Y3Co2Sn3 (P-1), Pb substituting for Sn (3-fold site), 1 in 12 | HSE06 hybrid DFT | mean density of states in a window of roughly ±0.4 eV centred on EF 0.434 states/eV per atom
SnGeTe2 (Pm), Pb atom occupying a Ge lattice site (site 2 of 2), site fraction 1/8 | r²SCAN-L (remark: doubtful: it includes the strain energy of another functional's geometry) | substitution energy E_sub -0.86 eV
ZrSn3Te4S4 (P2/m) | rev-vdW-DF2 | average distance between S and its 3 nearest neighbours 2.636 Å | average distance between Te and its 3 nearest neighbours 2.939 Å
Ca4N2ClI (R-3m), As substituting for N, 1 in 8 | HSE06 hybrid DFT | theoretical maximum gap around the Fermi energy 2.740 eV | theoretical energy gap between occupied and unoccupied states 2.740 eV
CaLaAg4Si4 (P4/mmm) | optB88-vdW | mean density of states in a window of roughly ±0.4 eV centred on EF 0.287 states/eV per atom
CdHg2Zn2Se5(11-20) slab (R3m), 6.3-Å-thick slab | PET-MAD-S 1.6 (machine-learned potential) | surface energy 0.32 J m⁻²
lanthanum dibromide, Se atom occupying a Br lattice site in a sheet, site fraction 1/24 | DFT (PBEsol) | substitution energy E_sub 0.21 eV
Cu5Ge(100) slab (C2/m), 11.4-Å-thick slab | HSE06 hybrid DFT | mean density of states in a window of roughly ±0.2 eV centred on EF 0.222 states/eV per atom
Ta2Nb4As3P3 (Cm), neutral Nb vacancy (site 4 of 4), 36-atom supercell, elemental reference states | r2SCAN meta-GGA | E_f 4.11 eV
NaLi2Sb (Fm-3m), neutral Sb vacancy, 32 atoms/cell | B1WC (remark: doubtful) | theoretical maximum gap around the Fermi energy 0.289 eV | net spin magnetisation per cell 1 μB
Fe5Sb4 (I4/m) | PBEsol+DMFT | maximum PM-phase persistent d-shell moment 1.722 μB | highest instantaneous on-site magnetic moment of the d electrons 2.272 μB
ScTiMn4 (F-43m) | r2SCAN meta-GGA (remark: doubtful) | cell parameter a 6.876 Å